Computed values

According to PBEsol on r²SCAN geometries, antimony diffusing by the vacancy mechanism in orthorhombic Mo2C (dimolybdenum carbide) in Pbcn, no. 60 (substituting for Mo, with an Mo vacancy partner, cell setting a < c < b, rich conditions bounded by the elemental phases or by spontaneous vacancy formation, other compounds neglected) (remark: the same calculation in r2SCAN missed its lab check; diffusion in real samples may be far faster) has an Ea for diffusion, equilibrium cv, Mo-rich of 5.06 eV and an Ea for diffusion, equilibrium cv, C-rich of 4.75 eV.
At the optB86b-vdW on r²SCAN geometries level, V migration by the vacancy mechanism in Nb2N in P-31m (on Nb's site, paired with a vacancy of Nb, rich limits set by the pure elements or spontaneous vacancies, ignoring other compounds) (remark: the same calculation in r2SCAN missed its lab check; diffusion in real samples may be far faster) shows an Ea for diffusion, equilibrium cv, Nb-rich of 5.90 eV and an Ea for diffusion, equilibrium cv, N-rich of 4.32 eV.